Computed values

Crystal, System, Functional, Remark, Electron barrier with polarization pointing away from the electrode minus that with it pointing toward the electrode [eV]
shorted metal-ferroelectric-metal structure of Pca2_1 Hf₀.₅Zr₀.₅O₂(001) with W(110) as top and bottom electrodes, "8 cation monolayers of ordered alloy strained -1% biaxially, misfit taken up by straining the bcc W, atomically abrupt interfaces, no domain walls, polarization referred to the cubic fluorite structure", PBEsol on r²SCAN+rVV10 geometries, the same calculation in r2SCAN+rVV10 missed its lab check; includes any change in the interface's bonding, -0.37
a shorted capacitor of wurtzite Al0.67Sc0.33N (0001) between Mo(110) electrodes, "8 cation planes thick, ordered alloy with zigzag chains of the rarer cation, bcc Mo strained to fit the film, abrupt single-domain model, with 1/3 N removed for each outermost cation at its top interface, at the top electrode", LDA on r²SCAN+rVV10 geometries, the same calculation in r2SCAN+rVV10 missed its lab check; includes any change in the interface's bonding, -0.16